We ran r²SCAN+rVV10 on (NH3OH)3PO4 (space group R3c) and found that its formation energy from the elements is -0.86 eV/atom. When C10H5IO3 (space group P-1) is calculated with r²SCAN+rVV10, the hole mass mh at 5° off the b-axis is 1.5 m0 and the hole eff. mass (3° from [10−1]) is 6.5 m0. We ran r²SCAN on La3Rh4Sn4 (space group Immm) and found that its real part of the dielectric constant at a wavelength of 633 nm is 1.0 and its Im(ε) at 633 nm is 19. We ran r²SCAN+U+rVV10 on Cs₂MnBr₄ (space group #62) and found that its electron band mass is 0.48 m0. When BaSr₄Al₉ (space group #166) is calculated with r²SCAN, the wavelength at the reflectance minimum is 690 nm and the reflectance at the dip is 53 %. We ran r²SCAN on Ba₂Ti₆O₁₁N₂ (space group #8) and found that its mean Ba Bader volume is 23.7 Å3, its mean Ti Bader volume is 7.0 Å3, its mean O Bader volume is 13.7 Å3 and its mean N Bader volume is 13.4 Å3. When C₈H₁₀Br₂Cl₄N₆O₂Pd (space group #2) is calculated with r²SCAN+rVV10, the compression modulus is 17 GPa. When olivine-type NaTbGeO₄ is calculated with r²SCAN, the shear modulus μ is 47.3 GPa, the tensile modulus is 122 GPa, the Poisson's ratio σ is 0.29, the ρ_calc is 5.41 g cm⁻³, the bulk modulus (K) is 95.9 GPa and the AU is 0.02.